Calculated properties

* Ba3SrAg (Pm-3m): HSE06 density of states N(E) averaged over approximately EF ± 0.4 eV 1.033 states/eV per atom